First-principles data

## B1 MgO, Pt on the Mg site (Pt_{Mg}), charge -2
r²SCAN results
remark: such values missed their lab check, which had only other elements; the frozen core may make Mg's shifts 10 to 20% too large
Mg 2p EB(defective) − EB(pristine) in the initial-state picture for an atom 2.3 Å from the defect centre: -0.91 eV
initial-state Mg 2p core-level shift (CLS) in binding energy vs. pristine bulk, mean over 4 atoms 2.6 Å from the defect centre: -0.64 eV
initial-state Mg 2p core-level shift (CLS) in binding energy vs. pristine bulk, mean over 2 atoms 3.2 Å from the defect centre: -1.15 eV
initial-state Mg 2p core-level shift (CLS) in binding energy vs. pristine bulk, mean over 2 atoms 4.4 Å from the defect centre: -1.06 eV